Calculated properties

| Compound | System | Method | Remark | Activation barrier for a jump into an adjacent vacant Hf site [eV] |
|---|---|---|---|---|
| Pt on Hf's site in amorphous Hf41Si11N48 | mean over sites | r2SCAN meta-GGA | not checked against measurements; a learned potential made the glass; some hops don't start from their lowest state; some hops end in hardly any well; sites were chosen for an easy hop of the host's atom | 1.39 |